DFT results

SevenNet-l3i5 (machine-learned potential) run on Zn7CaO8 (P3m1, #156), under biaxial strain of +1.5% in the (10-10) plane finished: volume = 13.2 Å³ per atom